r²SCAN shifted to the HSE06 gap gives InSnF₄ in P-1, No. 2 a n∞ of 1.85, an electronic contribution to the dielectric constant of 3.41, a RI at 589 nm of 1.94, a birefringence Δn at long wavelengths of 0.095, a birefringence Δn at 589 nm of 0.145 and an Abbe no. of 11.

r²SCAN+U gives Ca2CoSi2O7 in P-421m a C11 of 148 GPa, a C12 of 95.9 GPa, a C13 of 56.9 GPa, a C33 of 159 GPa, a C44 of 23.7 GPa and a C66 of 55.5 GPa.

r²SCAN+rVV10 shifted to the HSE06 gap predicts that Mg3(PO4)2·22H2O in P-1 has a n∞ of 1.47, an electronic contribution to the dielectric constant of 2.16, a RI at 589 nm of 1.48, a birefringence Δn at long wavelengths of 0.017, a birefringence Δn at 589 nm of 0.017 and an Abbe no. of 86. In experiments on Mg3(PO4)2·22H2O (P-1), the refractive index is 1.465 (at 589 nm, middle principal value).

DFT-r2SCAN gives Sr₂Ca₂Cu₃GaO₉ in Ima2, No. 46 an O 2p orbital occupancy per atom of 5.2 and an occupied O 2p band centre relative to EF of -2.57 eV.